Simulation summary

According to DFT (r2SCAN), the (110) surface plane of intermetallic Pd2Au2Cu (C2/m) (film thickness 7.1 Å) has a work function φ of 4.83 eV.